Simulation summary

AlTaO4 (space group Cmc21) by PBEsol => calculated band gap 3.30 eV